Calculated properties

Formula	System	Theory	Remark	Result
amorphous In-Zn oxide (In:Zn = 5:1)	In atom (bonded to 6 O; 3.07 Å from the defect) at interstitial H (charge +1; as a hydroxyl; nearest metals Zn at 2.5 Å, In at 2.6 Å, In at 2.7 Å, In at 2.9 Å and In at 3.1 Å)	r²SCAN	such values missed their lab check, which had only other elements; a learned potential made the glass	C_Q(¹¹⁵In) 150 MHz; asymmetry parameter η of the electric field gradient tensor 0.70
metathesis reaction GaF3 + BBr3 → GaBrF2 + BBr2F in the gas phase	-	CCSD(T)//ωB97X-D3(BJ)	not checked against measurements	enthalpy of reaction at 298 K -110.6 kJ/mol
elementary step SiH3Cl* → SiH2Cl* + H* on CoSi2(111) (Si termination) with PF3 pre-adsorbed at 1.8 per nm²	1.12 nm² cell	RPBE//rev-vdW-DF2	the saddle is mainly another motion than the bond's breaking; DFT didn't follow the whole path; the clean surface's value is doubtful	difference in gas-referenced transition-state energy between the covered and clean surfaces (covered − clean) 0.27 eV
hydroxylated α-cristobalite SiO2(101) (single silanols, 4.9 OH/nm²)	band of the torsion of OH bonded to Hf (the higher in wavenumber of 2 such; one mode per cell) at the reacting site before the step O-Hf(C5H5)(OH)2* + H2O → O-Hf(OH)3* + CpH (earlier: HfCp(NMe2)3 binds at O-H and loses NMe2 as HNMe2, then H2O replaces the grafted group's NMe2 with OH, releasing HNMe2 (twice)), 1.6 nm² cell	r2SCAN+rVV10	such values missed their lab check in r2SCAN+rVV10; less sure, as it couples to atoms that were held	ω_harm 522 cm-1; harmonic frequency with H replaced by D 394 cm-1